First-principles data

Within GGA-PBEsol, Co₈LiZn₃Ge₄ in I4/mmm is found to have a bulk modulus B0 of 177 GPa. Within SevenNet-l3i5+D3(BJ) (machine-learned potential), PdAg2F5 in C2/c is found to have a bulk modulus B0 of 62 GPa. BaMnNiP₂ in I4̄m2 was studied in GGA-PBEsol, where its bulk modulus B0 equals 96 GPa. ZrO₂ in Pbcn was studied in HISS, where its bulk modulus B0 equals 171 GPa. When ZrO2 (phase not stated) is measured, the bulk modulus is 212 GPa.